Simulation summary

Within r²SCAN+rVV10, the reaction Hf(NMe2)4 → C8H23HfN4* + H* (by C-H scission; Hf(NMe2)4 = tetrakis(dimethylamido)hafnium) at a full inhibitor layer of ethanethiol (bound by EtSH → C2H5S* + ½ H2; 6.1 per nm²), less one molecule per cell, on bare tungsten(110) (1.48 nm² cell) (remark: the inhibitors move aside, over an unknown barrier) is found to have a reacting C-H distance at the transition state of 1.60 Å, a reacting H-W distance at the transition state of 1.85 Å and a reacting C-W distance at the transition state of 2.57 Å.
Within r²SCAN+rVV10, the reaction Hf(OtBu)4 → C16H35HfO4* + H* (by C-H scission; Hf(OtBu)4 = tetrakis(tert-butoxo)hafnium) at a full inhibitor layer of aniline (bound by aniline → C6H6N* + ½ H2; 5.4 per nm²), less one molecule per cell, on bare copper(111) (1.48 nm² cell) is found to have a reacting C-H distance at the transition state of 1.88 Å, a reacting H-Cu distance at the transition state of 1.81 Å and a reacting C-Cu distance at the transition state of 2.18 Å.
Within r²SCAN+rVV10, the reaction Ru(tmm)(CO)3 → C7H5O3Ru* + H* (by C-H scission; Ru(tmm)(CO)3 = tricarbonyl(trimethylenemethane)ruthenium) at a full inhibitor layer of bis(dimethylamino)dimethylsilane (bound by SiMe2(NMe2)2 → SiC6H17N2* + ½ H2; 1.9 per nm²) on bare ruthenium(0001) (1.57 nm² cell) (remark: an unconfirmed saddle; the inhibitors move aside, over an unknown barrier) is found to have a reacting C-H distance at the transition state of 1.56 Å, a reacting H-Ru distance at the transition state of 1.66 Å and a reacting C-Ru distance at the transition state of 2.17 Å.